DFT results

Co2Ni3Pt5Cu6 (space group P1), P1 order with 47% unlike pairs by hybrid DFT (HSE06) (remark: doubtful: it includes the strain energy of another functional's geometry) → energy relative to the P1 ordering with 59% unlike pairs 32.72 meV atom⁻¹